First-principles data

* magnesium cadmium oxide MgCdO<sub>2</sub> (R-3m): GGA-PBEsol calculated lowest direct band-gap energy E<sub>dir</sub> 1.810 eV